First-principles data

| compound | symmetry | case | theory | remark | result |
|---|---|---|---|---|---|
| low-density non-crystalline SiO2 | - | reaction Si-O + HF → Si-F + H-O of one molecule with one Si-O bond, lowest found in a search over such bonds | r²SCAN+rVV10 | this method missed its lab check on reaction energies; the glass is a bond-switching model | reaction energy (from the free gas and the empty glass, negative if favourable) -0.91 eV |
| InGaZnO4 | P2/m | N incorporated on the O sublattice complexed with W incorporated on the In sublattice (NO–WIn), with its cations ordered, in its lowest form at each charge | DD-r²SCAN | not checked against measurements | lowest principal value of the elastic dipole (positive if it expands the crystal) (charge +2, Fermi level at the valence band top) -5.7 eV; middle principal value of the elastic dipole (positive if it expands the crystal) (charge +2, Fermi level at the valence band top) -0.9 eV; highest principal value of the elastic dipole (positive if it expands the crystal) (charge +2, Fermi level at the valence band top) 13.3 eV |